Computed values

* Na2Al2Ti2O7 (P1): r²SCAN+U formation energy -2.93 eV per atom